Calculated properties

1. F/NH-terminated a-Si₃N₄ (4.3 F/nm², 4.3 NH/nm²), etch step (*N)SiF3 + CH3F(g) → *N(CH3) + SiF4(g) (CH3F breaking the last Si-N back bond; once the site has reacted with 2 HF), at the Si that starts bonded to F at 1.57, F at 1.58, F at 1.58 and N at 1.67 Å, whose 1.67 Å bond breaks, 1.16 nm² cell: r2SCAN+rVV10 (remark: this method missed its lab check on barriers; its edge-sharing tetrahedra may be unusually reactive; one patch of a glass that a learned potential made; one site of one small amorphous model; the surface is metastable, as it has a lower form) barrier height ΔE‡ above the adsorbed pre-reaction complex 2.67 eV, transition state energy ETS referenced to the free reactants 2.23 eV, reverse activation barrier with respect to the adsorbed final state 3.23 eV
2. a free-standing (110) film of 6 cation layers cut from tetragonal (P42/nmc) Hf0.5Zr0.5O2, indexed on a 3.6 × 3.6 × 5.2 Å cell, Hf and Zr in alternate planes, with 2 × (O added as a peroxide) on each face per 26 Å² cell: PBEsol on r2SCAN+rVV10 geometries (remark: not checked against measurements; the bare film is only metastable; it may have no barrier to the lower form; only metastable) adsorption energy per O atom as peroxide, relative to the bare film and O₂ (negative if favorable) -0.161 eV
3. amorphous InZnO_x (In/Zn = 2/1), O atom (bonded to 3 In and 2 Zn; 2.76 Å from the defect) at an O vacancy holding one H (charge +1; as H on metal; the missing O was bonded to 3 In; nearest metals In at 2.0 Å, In at 2.3 Å, In at 2.4 Å, In at 3.1 Å and In at 3.2 Å): r²SCAN (remark: such values missed their lab check; a learned potential made the glass; the structure isn't a minimum in HSE06; the sign means little, as η is near 1) ¹⁷O C_Q -1.57 MHz, electric field gradient asymmetry parameter 0.91
4. amorphous Ga-Zn oxide (Ga:Zn = 1:5), Zn atom (bonded to 4 O; 3.80 Å from the defect) at an O vacancy holding one H (charge -1; as H on metal; the missing O was bonded to 1 Ga and 2 Zn; nearest metals Ga at 1.5 Å, Zn at 1.5 Å, Zn at 1.9 Å, Zn at 3.1 Å and Zn at 3.2 Å): r²SCAN (remark: such values missed their lab check; a learned potential made the glass; it may ionize in a larger cell; metals trap two of the electrons, and in HSE06 such forms are almost never as stable as charge +1) C_Q (e²qQ/h) of ⁶⁷Zn -19.3 MHz, electric field gradient asymmetry parameter 0.76
5. alpha-cristobalite SiO₂ (101) surface carrying 4.9 × 10¹⁴ single silanols/cm², band of the Si-O stretch of OH bonded to Si (2 modes per cell) at the reacting site after the step Hf-O-H* + SiH(NMe2)3 → Hf-O-SiH(NMe2)2* + HNMe2 (earlier: HfCl4 binds at O-H and loses Cl as HCl, then H2O replaces the grafted group's Cl with OH, releasing HCl (three times)), 1.6 nm² cell: rev-vdW-DF2 (remark: the product may have lower forms) average length of the bonds undergoing the stretching vibration 1.627 Å
6. a Si dangling bond (backed by three O) near the interface of SiO2 on Si0.5Ge0.5(001) strained to Si, 3.6 Å into the amorphous SiO2 from interface 2, total charge 0, reaction: Si-F + H2O → Si-OH + HF: r2SCAN+rVV10 (remark: one path at one site in one model; not checked against measurements) IS energy vs. isolated neutral passivated site + H₂O(g) -0.44 eV, saddle-point energy measured from the neutral passivated site and a gas-phase H₂O molecule at infinite separation 0.81 eV
7. reaction [B(H₃SiO₄)(OH)₂] + H₄SiO₄ ⇌ [B(H₃SiO₄)₂(OH)] + H₂O in aqueous solution, ligand, in any protonation state: silicate: LC-ωPBE-D3(BJ)/SMD//B3LYP-D4 with no outer waters (remark: not checked against measurements, and ωB97M-V/SMD's mean absolute error on binding constants is 9.3 log units) log K value for the reaction at 25 °C -2.3
8. ligand-exchange equilibrium [Ce(H₂O)₈]³⁺ + C₃H₆NO₂⁻ ⇄ [Ce(C₃H₆NO₂)(H₂O)₆]²⁺ + 2 H₂O in aqueous medium, ligand, in any protonation state: β-alaninate: r2SCAN-D4/SMD//B3LYP-D4 with 12 explicit outer waters (remark: the same calculation in ωB97M-V/SMD missed its lab check; the method's mean absolute error on like measurements is 2.9 log units; Ce's f orbital was held fixed, which can move it by several kJ/mol) base-10 logarithm of the binding constant K at 25 °C 4.1
9. vapor-phase conversion of Si(OCH₃)₄ to Si(N(CH₃)₂)(OCH₃)₃ by ligand exchange with SiH₃N(CH₃)₂ (byproduct SiH₃OCH₃): ωB97M-V//ωB97X-D3(BJ) (remark: not checked against measurements) singlet TS enthalpy at 298 K with respect to the isolated reactants (step 1 of 2) 32.9 kJ/mol
10. amorphous GaZnO_x (Ga/Zn = 1/1), O atom (bonded to 2 Ga and 2 Zn at 1.89 to 2.11 Å), defect-free, quenched sample 7: HSE06 on r2SCAN geometries (remark: such values missed their lab check; a learned potential made the glass) ¹⁷O C_Q 2.80 MHz
11. bare TiN(100), C atom (in C3H8N; bonded to 3 H and N) of the adsorbed product of the step Hf(NEtMe)4 → Hf(NEtMe)3* + NEtMe*, coverage 0.86 per nm²: PBEsol ΔSCF on r2SCAN+rVV10 geometries (remark: not checked against measurements; the product may have lower forms; the hole is probably overscreened in this small cell) core-level C 1s binding-energy shift (relative to C bonded to 3 H and N in gaseous Hf(NEtMe)4, a mean over 4 such atoms, after adding the adsorbate-free surface's work function) -1.78 eV
12. monoclinic P21/c ZrO₂ with 6.25% cation-site Nd doping and 1.56% of O sites vacant for charge compensation, clamped to the polar phase's (111) plane at +2% biaxial strain, in its own lowest orientation, one quasi-random Zr30Nd2O63 cell: GGA-PBEsol (remark: not checked against measurements) energy relative to the polar orthorhombic Pca2_1 film -9.1 meV per formula unit
13. bare monoclinic HfO2(001), Si atom (in H5Si2; bonded to 2 H and Si, and to O of the surface) of reacted Si2H6 (split into H5Si2 (on Hf and O) and H (on Hf)), coverage 0.95 per nm²: PBEsol ΔSCF on r2SCAN+rVV10 geometries (remark: not checked against measurements; the surface is metastable, as it has a lower form; other products may be lower) Si 2p3/2 XPS chemical shift referenced to the Si atom bonded to Si and 3 H in the free Si₂H₆ molecule 0.36 eV
14. Ge (germanium), Ga-vacancy complex, at the measured lattice, charge -2, spin 1/2, about Cs symmetry, nucleus: Ge with 4 Ge at 2.45 to 2.51 Å, 4.47 Å from the atom with the most spin, mean of 2 alike: r2SCAN on HSE06 geometries (remark: probably depends on the cell's size; sensitive to the k-mesh; the isotropic part lacks core polarization) isotropic component of the germanium-73 hyperfine tensor -5.35 MHz, uniaxial part (A∥ − A_iso)/2 of the Ge-73 hyperfine tensor -0.83 MHz
15. loss of one Cl atom from adsorbed SiCl₃I to the Co/Si-terminated CoSi₂(110) surface, leaving SiCl₂I* and Cl*: r2SCAN+rVV10//rev-vdW-DF2 (remark: not checked against measurements) reaction energy relative to isolated adsorbed species, without coadsorbate interactions -1.38 eV
16. WCl5 adsorbed on fluorinated anatase TiO2(101), with 5.2 terminal F and 5.2 bridging F per nm², coverage 0.86 per nm², intact: r2SCAN+rVV10 (remark: the gap nearly closes, so it's sensitive to the cell and method) net charge of the adsorbed species by Bader partitioning 0.52 e, vacuum level shift upon adsorption -0.97 eV, adsorbate magnetic moment, Hirshfeld spin analysis, magnitude 0.37 μ_B